{"formula": "In2AlGa3Te5Se", "sg": "No. 8", "xc": "rev-vdW-DF2", "electron effective mass m* [m0]": 0.16}
{"formula": "Cu2Sn3", "case": "thin (0001)-oriented layer, about 8 Å thick, with silver in place of the outermost copper", "xc": "OFR2", "WF [eV]": 3.8}
{"formula": "SnZnTe2", "sg": "No. 186", "xc": "GW (G0W0 from r2SCAN)", "calculated smallest valence-to-conduction band gap at the same k-point [eV]": 0.956}
{"formula": "Ca5Zn2Al", "sg": "No. 69", "case": "neutral aluminum-on-zinc antisite defect, 32-atom supercell", "xc": "LDA", "density of electronic states g(E) within roughly 0.4 eV on either side of the Fermi level [states/eV per atom]": 0.908}